Simulation summary

Ag3TeS in P21/c was studied in HSE06, where its theoretical Eg (direct) equals 1.20 eV.
Within HSE06, Y3Si5ON9 in Pbcm is found to have a theoretical Eg (direct) of 4.32 eV.